[r²SCAN] N dangling bond bonded to two Si and one Ga, close to the interface of Si₃N₄ on polar Al₀.₂₅Ga₀.₇₅N faces, 1.4 Å into the amorphous Si3N4 from interface 1, the metal face, (0001), of Al0.25Ga0.75N against Si3N4 (remark: one site in one model; shallow levels aren't counted; the carrier is trapped on other atoms nearby): lowest-energy charge state with the Fermi level at the Al₀.₂₅Ga₀.₇₅N valence band edge = 0.00 e, thermodynamically stable charge state at E_F = E_CBM in Al₀.₂₅Ga₀.₇₅N = -1 e
[r²SCAN] Al vacancy near the interface of SiO₂ on the polar faces of Al₀.₂₅Ga₀.₇₅N, 3.9 Å into the Al0.25Ga0.75N from interface 2, the N face, (000-1), of Al0.25Ga0.75N against SiO2, at a site bonded to 4 N (remark: one site in one model; shallow levels aren't counted; the defect moves or rebonds away from this site): lowest-energy charge state with the Fermi level at the Al₀.₂₅Ga₀.₇₅N valence band edge = 3 e, thermodynamically stable charge state at E_F = E_CBM in Al₀.₂₅Ga₀.₇₅N = -3 e